Ge1 O6 Sr2 Ti1 in Fm$\bar{3}$m, cubic; DFT (PBEsol); net magnetization: 0.0 μB/atom
Cs4 Li1 O4 Si1 in P$\bar{4}$, tetragonal; DFT (PBE); net magnetization: 0.0 μB/atom
Li4TeCl2 in Fddd; r²SCAN+D4; net magnetization: 0.0 μB/atom
wurtzite GaN in P63mc; hybrid DFT (HSE06); net magnetization: 0.0 μB/atom
Ni1 O6 Sr2 Ti1 in Fm$\bar{3}$m, cubic; r²SCAN+U; net magnetization: 0.0 μB/atom
Ba1 Cs2 O8 W2 in C2/c, monoclinic; DFT (r2SCAN); net magnetization: 0.0 μB/atom
Ca2 H6 Mg1 in I4/mmm, tetragonal; DFT (PBEsol); net magnetization: 0.0 μB/atom
Li1 O2 Sc1 in I4$_1$/amd, tetragonal; DFT (r2SCAN); net magnetization: 0.0 μB/atom
α-Cs$_3$Sb$_2$Cl$_9$ in P$\bar{3}$m1, trigonal; r²SCAN+rVV10; net magnetization: 0.0 μB/atom
Ni4 P2 Zr1 in P4$_2$/mnm, tetragonal; DFT (r2SCAN); net magnetization: 0.0 μB/atom
rutile-type SiO$_2$; DFT (r2SCAN); net magnetization: 0.0 μB/atom
Mo1 N3 Y2 in Immm, orthorhombic; DFT (r2SCAN); net magnetization: 0.0 μB/atom
Mg1 Na3 Sb1 Se1 in P4/nmm, tetragonal; r²SCAN+rVV10; net magnetization: 0.0 μB/atom
O2 Rb2 S1 Zr1 in Cmcm, orthorhombic; DFT (r2SCAN); net magnetization: 0.0 μB/atom
Gd1 O4 Rb5 in P2$_1$/m, monoclinic; DFT (r2SCAN) (remark: the magnetic order is undecided); net magnetization: 0.7 μB/atom
As1 Cl1 O2 Zn1 in P4mm, tetragonal; r²SCAN+D4; net magnetization: 0.0 μB/atom
Ra2Pd2AgTl in Cm; DFT (r2SCAN); net magnetization: 0.0 μB/atom
Al2 S5 Zn2 in C2, monoclinic; r²SCAN+rVV10; net magnetization: 0.0 μB/atom
Al1 F3 in P6/mmm, hexagonal; r²SCAN+rVV10; net magnetization: 0.0 μB/atom
CaAuGe in Pnma; DFT (r2SCAN); net magnetization: 0.0 μB/atom
Ac1 Rh1 Ti1 in P4/nmm, tetragonal; DFT (r2SCAN); net magnetization: 0.0 μB/atom
Li2CuSn in F-43m; DFT (r2SCAN); net magnetization: 0.0 μB/atom
Ca1 Hf1 Ir2 in Cmcm, orthorhombic; r²SCAN+rVV10; net magnetization: 0.0 μB/atom
Au3 Ba1 Si3 Y2 in P$\bar{6}$m2, hexagonal; DFT (PBE); net magnetization: 0.0 μB/atom
Cl2 Tl1 in I4$_1$/a, tetragonal; r²SCAN+rVV10; net magnetization: 0.0 μB/atom
CsCl-type LaMg; DFT (r2SCAN); net magnetization: 0.0 μB/atom
Cl6 Er1 Sc1 in R$\bar{3}$, rhombohedral; r²SCAN+rVV10 (remark: 4f moments left out); net magnetization: 0.0 μB/atom
B6 Hf3 Nb2 in Cmmm, orthorhombic; DFT (r2SCAN); net magnetization: 0.0 μB/atom
Bi3 O24 Rh3 W5 in P1, triclinic; DFT (r2SCAN); net magnetization: 0.0 μB/atom
Ca1 Co1 Si1 in P4/nmm, tetragonal; DFT (PBE); net magnetization: 0.0 μB/atom
Ba1 Mg1 Na2 O8 V2 in P$\bar{3}$m1, trigonal; PBE0; net magnetization: 0.0 μB/atom
RbCu4S4 in P-3m1; DFT (PBE); net magnetization: 0.0 μB/atom